Computed values

Q: What does SevenNet-0+D3(BJ) (machine-learned potential) give for Sc4Al3InO12 (P-1, #2) (remark: doubtful: the cell and its end members may not have kept one structure)?
A: The mixing energy relative to ScAlO3 and ScInO3 in the Pnma structure is 29.69 meV per atom.

Q: What does PBEsol give for Sc2AlInO6 (P2_1/c, #14) (remark: doubtful: the cell and its end members may not have kept one structure)?
A: The mixing energy relative to ScAlO3 and ScInO3 in the Pnma structure is 19.71 meV per atom.